Simulation summary

Crystal  Space group  System  Method  Remark  Surface energy [J/m^2]
GdIn12Al3F24  Fmmm  (112) surface  DFT (r2SCAN)  perhaps lowered by a distortion  0.03
Ca2ZnSb2  I-42d  (101) surface  r2SCAN+rVV10  -  0.82
Sr2CuPaO6  P21/c  (10-1) surface  DFT (r2SCAN)  -  1.13
AgCuCdSiSe₄  I-4  (101) surface plane  DFT (r2SCAN)  -  0.36
CrTi₂N₃  C2/m  (10-1) surface plane  DFT (r2SCAN)  -  1.38
ZrMo₃O₈  P3m1  (11-20) surface plane  DFT (r2SCAN)  -  1.52
La₃YSi₄O₁₃  P-1  (100) surface plane  DFT (r2SCAN)  perhaps lowered by a distortion  0.83
KHg₄Ga₅Se₆S₆  P1  (011) surface plane  DFT (r2SCAN)  -  0.36
SmNi₂As₂  I4/mmm  (103) surface plane, no spin  DFT (r2SCAN)  -  0.71
KZnBe3AsTe3  P3m1  (0001) surface  DFT (r2SCAN)  may be polar  0.50
Mg₃NiTi₄O₁₂  R-3  (0001) surface plane  DFT (r2SCAN)  -  1.20
W₃₁N₄₈  Amm2  (111) surface plane  DFT (r2SCAN)  -  2.10
Bi₂NiO₄  P4/ncc  (102) surface plane, no spin  DFT (r2SCAN)  -  0.68
TiB₂  I4₁/amd  (103) surface plane  DFT-PBEsol  -  4.22
BeTe  F-43m  (110) surface plane  DFT (r2SCAN)  -  0.45
Ni₂₀Al₃B₆  Fm-3m  (111) surface plane, no spin  DFT (r2SCAN)  -  2.39
Li₆SrCa₃P₂N₈  P2₁/c  (102) surface plane  DFT (r2SCAN)  -  0.93
Li₄BaSrCaSi₂N₆  C2  (112) surface plane  DFT (r2SCAN)  -  0.98
Bi₁₂Se₁₉  C2/m  (110) surface plane  r2SCAN+rVV10  perhaps lowered by a distortion  0.40
BaSr₂TiO₅  P4/ncc  (101) surface plane  r2SCAN+U  -  0.85
ScNi3  P-4m2  (211) surface  DFT (r2SCAN)  -  2.10
SnGe25Si14  P-4  (110) surface  DFT (r2SCAN)  may be polar  1.31
Hf3Co2CuInSb2  Imm2  (110) surface, no spin  DFT (r2SCAN)  -  2.00
Pb₂Y₂O₇  Fd-3m  (100) surface plane  DFT (r2SCAN)  -  1.39